DFT results

Ti$_6$Sb$_2$S (space group P-62m, hexagonal) was studied in r²SCAN, where its interband part of Im ε(ω) at a photon energy of 3 eV equals 13 and its interband part of Im ε(ω) at a photon energy of 5 eV equals 11.

Within r²SCAN, C15 LaMg2 (space group Fd-3m) is found to have a L* value of 86, an a* (CIELAB colour) of -2, a CIELAB b* (+ yellow, − blue) of 10 and a metric chroma C*$_{ab}$ of 10.